Q: What does r²SCAN+rVV10 give for the (112) surface of ScAg2 in I4/mmm?
A: The E_surf is 1.57 J/m^2.

Q: What does HSE06, as a correction to r²SCAN give for a (1 1 0)-oriented FeGd3O6 surface in #36?
A: The HSE06 electron affinity is 1.57 eV and the IP (HSE06) is 5.92 eV.

Task: estimate the RPBE result for the (001) surface of Ni6SnTe2 in I4mm.
Answer: *OH adsorption energy ΔE from RPBE 0.67 eV

Q: What does r²SCAN+rVV10 give for NbAlBr8 in #63?
A: The magnetic moment is 0.00 μ_B/atom.

Task: estimate the r2SCAN result for Al2Au2Tb in #129.
Answer: shear modulus 41 GPa and E-modulus 109 GPa

Q: What does r2SCAN give for Co6Ca4Ba2I3 in #187?
A: The calculated energy gap is 0.00 eV.

Q: What does r2SCAN give for an interstitial hydrogen atom in PdMg2 in #227?
A: The change in total magnetic moment of the cell on adding one H atom is 0.00 μB.

Q: What does r²SCAN+rVV10 give for MgSb2 in #71?
A: The formation energy is -0.13 eV/atom.

Task: estimate the r2SCAN result for an interstitial helium atom in W5Nb in #65 (remark: sensitive to the k-mesh).
Answer: interstitial helium binding energy -5.49 eV

Q: What does r²SCAN+rVV10 give for PdPb15K8Cs8Cl48 in #1 (remark: the magnetic order is undecided)?
A: The site magnetic moment (max.) is 1.22 μB, the spontaneous magnetization is 0.01 T and the lowest energy among non-FM spin configurations, referenced to FM is 0.0 meV per magnetic atom.

Task: estimate the r²SCAN+rVV10 result for C4S2F12 in P21/c.
Answer: average volume per atom 12.2 Å³ per atom

Q: What does r2SCAN give for Ga3Ni2Sr3 in #12 (face: (0 0 1))?
A: The average surface energy γ_avg of the Wulff particle is 0.76 J/m^2, the fractional area of the dominant set of symmetry-equivalent faces on the Wulff polyhedron is 26 %, the Wulff shape flatness is 1.07, the crystal elongation from the Wulff construction is 1.4, the equilibrium morphology sphericity is 0.91 and the E_f of a 5 nm nanoparticle is -0.233 eV/atom.

Task: estimate the r²SCAN+rVV10 result for Bi2Se3 in #12.
Answer: ρ 7.56 g/cm^3, energy relative to competing phases 62 meV per atom and atomisation energy per atom 3.02 eV/atom
As measured, Bi2Se3 (R-3m) has a cohesive energy of 2.62 eV per atom (heats of formation). As measured, Bi2Se3 (tetradymite, R-3m) has a density of 7.51 g/cm³.

Task: estimate the r2SCAN result for a (11-20)-oriented Rh2La3 surface in #148.
Answer: E_surf 0.77 J/m^2

Task: estimate the r2SCAN result for the (101) surface of LuPd2Ge in Pnma (remark: on (101), next to Lu and Pd).
Answer: adsorption energy ΔE_ads of H2S dissociated into neighboring fragments, calculated with r2SCAN -2.17 eV

Q: What does r2SCAN give for a (1 1 0)-oriented RbB3O5 surface in #19?
A: The E_surf is 0.55 J/m^2.